Calculated properties

formula  case  theory  remark  result
an adlayer of atomic Si on Ru/Si-terminated CsCl-type RuSi(110)  0.97 nm² cell  rev-vdW-DF2  not checked against measurements  average formation energy per adsorbate at a coverage of 1.0 nm⁻², relative to gas-phase SiH<sub>4</sub> and H<sub>2</sub> -0.08 eV; average formation energy per adsorbate at a coverage of 10.3 nm⁻², relative to gas-phase SiH<sub>4</sub> and H<sub>2</sub> -0.36 eV; average formation energy per adsorbate at a coverage of 12.3 nm⁻², relative to gas-phase SiH<sub>4</sub> and H<sub>2</sub> -0.37 eV; average formation energy per adsorbate at a coverage of 14.4 nm⁻², relative to gas-phase SiH<sub>4</sub> and H<sub>2</sub> -0.31 eV
Si(100)-(2×1) with one Si–NH<sub>2</sub> and one Si–H on every dimer (same-side NH<sub>2</sub> ordering along the row)  reaction N-H* + Zr(NMe2)4 → N-Zr(NMe2)3* + HNMe2 (first ligand exchange), simulation cell of area 1.18 nm²  transition-state theory on r²SCAN+rVV10  this method missed its lab check on barriers  log10 of the first-order rate constant in s⁻¹ for barrier crossing from the adsorbed state at 100 °C 7.2; log10 of the first-order rate constant in s⁻¹ for barrier crossing from the adsorbed state at 200 °C 8.1; log10 of the first-order rate constant in s⁻¹ for barrier crossing from the adsorbed state at 300 °C 8.7; log10 of the first-order rate constant in s⁻¹ for barrier crossing from the adsorbed state at 400 °C 9.1
alpha-titanium  interstitial H diffusion, path: the lowest for long-range travel  DFT (r2SCAN)  a rival form or path lies close; the same calculation in PBEsol missed its lab check  ΔV<sub>m</sub> (> 0 if the migration barrier rises under compression) 2.1 Å^3; biaxial strain sensitivity of the activation energy for migration, (001) plane, tension positive -10 meV/%; (∂E<sub>m</sub>/∂ε)_min over orientations, uniaxial stress along [100], tension positive -11 meV/%; highest change in migration barrier per unit tensile strain over all orientations, uniaxial stress along [100] 12 meV/%
atomic O adsorbed on Ir(111) precovered with 13.6 F per nm²  1.03 nm² cell  r²SCAN+rVV10//rev-vdW-DF2  the same calculation in rev-vdW-DF2 missed its lab check on clean surfaces  formation energy w.r.t. H<sub>2</sub>O(g) + H<sub>2</sub>(g) 1.48 eV; change in adsorption energy relative to the clean surface (positive = weaker binding) 1.05 eV